DFT results

Task: estimate the r²SCAN result for RbAu3Te2 in P-3m1.
Answer: softest optical mode frequency at q = 0 (negative if unstable) 14.51 1/cm, mean electronic dielectric constant ε∞ 6.272, long-wavelength index of refraction (isotropic average) 2.505 and optical anisotropy Δn (ne − no) -0.211

Task: estimate the PET-MAD-S 1.6 (machine-learned potential) result for Pt3Li2 in P-3m1.
Answer: softest optical mode frequency at q = 0 (negative if unstable) 29.75 1/cm

Q: What does HSE give for platinum monoboride in Cmcm?
A: The softest optical mode frequency at q = 0 (negative if unstable) is -56.42 1/cm.

Q: What does r²SCAN+D3(BJ) give for bismuth sulfobromide in P3m1?
A: The softest optical mode frequency at q = 0 (negative if unstable) is 73.33 1/cm, the direction-averaged lattice contribution to the thermal conductivity at room temperature is 2.739 W/m·K, the in-plane (⊥ c) lattice thermal conductivity at room temperature is 3.648 W/m·K, the c-axis phonon thermal conductivity κph at room temperature is 0.919 W/m·K and the average lattice thermal conductivity of the isotopically pure crystal at room temperature is 2.749 W/m·K.

Task: estimate the rVV10 result for Sn2PtSe6 in P-31m (-0.75% biaxial strain in the (0001) plane).
Answer: softest optical mode frequency at q = 0 (negative if unstable) 46.43 1/cm

Q: What does r²SCAN give for tin niobate in C2/c (-1.2% uniaxial strain along [100])?
A: The softest optical mode frequency at q = 0 (negative if unstable) is 53.33 1/cm, the mean electronic dielectric constant ε∞ is 6.239 and the long-wavelength index of refraction (isotropic average) is 2.498.

Task: estimate the GGA-PBEsol result for HfTaCS in P-6m2.
Answer: softest optical mode frequency at q = 0 (negative if unstable) 76.45 1/cm, phonon resistivity ρph perpendicular to c at room temperature 20.57 micro-ohm cm, phonon-limited resistivity along the c axis at room temperature 46.73 micro-ohm cm, electron-phonon coupling strength λ 0.560 and electronic MFP λe (T = 300 K) 5.205 nm

Q: What does HSE give for Mg2CdHgTe4 in P3m1 (+1% biaxial strain in the (0001) plane)?
A: The softest optical mode frequency at q = 0 (negative if unstable) is 23.49 1/cm.

Task: estimate the r²SCAN result for La3AlS in Pm-3m.
Answer: softest optical mode frequency at q = 0 (negative if unstable) 16.02 1/cm

Task: estimate the GGA-PBEsol result for LaGa6Al in P4/mmm.
Answer: softest optical mode frequency at q = 0 (negative if unstable) 35.35 1/cm, phonon resistivity ρph perpendicular to c at room temperature 14.73 micro-ohm cm, phonon-limited resistivity along the c axis at room temperature 71.82 micro-ohm cm, electron-phonon coupling strength λ 0.711 and electronic MFP λe (T = 300 K) 6.092 nm

Q: What does r²SCAN give for NbTi2AlB in P4/mmm (on the lattice of HfTi2AlB)?
A: The softest optical mode frequency at q = 0 (negative if unstable) is 152.0 1/cm.

Task: estimate the MACE-MPA-0 (machine-learned potential) result for Ag6In in C2/m.
Answer: softest optical mode frequency at q = 0 (negative if unstable) 63.88 1/cm

Q: What does DFT-LDA give for Rb2TlI3 in Immm (+1.5% biaxial strain in the (001) plane)?
A: The softest optical mode frequency at q = 0 (negative if unstable) is 20.37 1/cm.

Q: What does r²SCAN give for CoMo3 in Immm?
A: The softest optical mode frequency at q = 0 (negative if unstable) is 155.8 1/cm.

Q: What does GGA-PBEsol give for GeSiC2 in R3m (-0.5% uniaxial strain along [0001])?
A: The softest optical mode frequency at q = 0 (negative if unstable) is 161.4 1/cm, the direction-averaged lattice contribution to the thermal conductivity at room temperature is 190.6 W/m·K, the in-plane (⊥ c) lattice thermal conductivity at room temperature is 220.1 W/m·K, the c-axis phonon thermal conductivity κph at room temperature is 131.7 W/m·K and the average lattice thermal conductivity of the isotopically pure crystal at room temperature is 246.2 W/m·K.

Task: estimate the HSE result for CuAgIn4 in P4/mmm (on the lattice of AuAgIn4).
Answer: softest optical mode frequency at q = 0 (negative if unstable) 56.13 1/cm